Computed values

Calculations on Ca2CrO4Cl (space group Pbcm) with r2SCAN+U yield an energy of formation of -2.7 eV/atom.
Calculations on Ga₃RhNi₄Y₂ (space group P4̄m2) with r2SCAN yield an energy of formation of -0.6 eV/atom.